compound & symmetry & functional & volume [Å³/atom] \\
\hline
CdAl4As4S & Cm & PBEsol & 23 \\
ordered Hf0.25Zr0.75SeH2 & No. 160 & r2SCAN & 12 \\
Mg1 Pt8 & No. 139 & EAM (force field) & 15 \\
Cl6 Ta1 Tl2 & No. 164 & LDA & 24 \\
Au1 Cl6 Cu1 Rb2 & No. 139 & r2SCAN & 27 \\
Si8 Ta5 Ti3 & No. 8 & r2SCAN & 15 \\
Mg5 Mn1 Pt6 & No. 71 & PBEsol & 15 \\
C4 Mo1 Nb1 Ti2 & No. 166 & PBEsol & 10 \\